DFT results

Crystal	Space group	Case	Method	Surface energy [J/m²]
HfZrN2	P4/mmm	(110) surface, 6.8 Å film	PBE	1.41